Task: estimate the r2SCAN+rVV10 with HSE06 band edges result for an aluminum substitutional on magnesium in tetragonal MgZnSe2 (P-4m2) (atomically ordered alloy, growth limit most favourable to defect formation, aluminum and magnesium chemical potentials of -0.1 and -1.29 eV, respectively, measured from the elements) (remark: not checked against measurements).
Answer: ΔEf(q = +1) with the Fermi energy at the VBM -2.00 eV, ΔEf(q = -1) with the Fermi energy at the VBM 4.33 eV and ΔHf (EF = E_VBM + Eg/2) -0.53 eV

Q: What does r2SCAN with HSE06 band edges give for a rhenium substitutional on zirconium in tetragonal ZrSiO4 (I41/amd) (optimal growth conditions for doping, Re at 0 eV and Zr at -6.55 eV on a chemical-potential scale where the pure elements are 0) (remark: not checked against measurements)?
A: The ΔEf(q = -3) with the Fermi energy at the VBM is 19.81 eV and the ΔHf (EF = E_VBM + Eg/2) is 2.94 eV.

Task: estimate the r2SCAN with HSE06 band edges result for Sb on S's site in Zn4SeS3 (P-43m) (an ordered alloy, in the growth that favours it most, with chemical potentials relative to the elements of -0.15 eV for Sb and -1.97 eV for S) (remark: an unsure finite-size correction; not checked against measurements).
Answer: ΔEf(q = +5) with the Fermi energy at the VBM 0.41 eV and ΔEf(q = +4) with the Fermi energy at the VBM 0.65 eV

Task: estimate the r2SCAN with HSE06 band edges + a polaron self-interaction correction result for a potassium substitutional on zirconium in HfZrO4 (P21) (atomically ordered alloy, growth limit most favourable to defect formation, potassium and zirconium chemical potentials of -2.19 and -9.04 eV, respectively, measured from the elements) (remark: not checked against measurements).
Answer: ΔEf(q = -2) with the Fermi energy at the VBM 8.23 eV

Q: What does r2SCAN with HSE06 band edges give for an iodine substitutional on phosphorus in tetragonal InAlP2 (P-4m2) (optimal growth conditions for doping, I at -1.06 eV and P at -0.73 eV on a chemical-potential scale where the pure elements are 0) (remark: the defect may not keep this charge in a larger cell; not checked against measurements)?
A: The ΔEf(q = -1) with the Fermi energy at the VBM is 6.19 eV.

Q: What does r2SCAN with HSE06 band edges give for Pt on Ba's site in tetragonal BaTiO3 (P4mm) (in the growth that favours it most, with chemical potentials relative to the elements of 0 eV for Pt and -5.78 eV for Ba) (remark: the perfect host is probably unstable at 0 K; not converged with the cell's size; an unsure finite-size correction; not checked against measurements)?
A: The ΔEf(q = +6) with the Fermi energy at the VBM is -3.53 eV.